[r2SCAN+rVV10] gaseous fluorine (F2), F atom (bonded to F; one of 2 alike), isolated-molecule calculation: d(F–F) = 1.40 Å